{"formula": "reaction Mo(Cp)* → Mo* + (Cp)* on Mo(321)", "xc": "rev-vdW-DF2", "remark": "this method missed its lab check", "Ea from the adsorbed reactant [eV]": 0.37}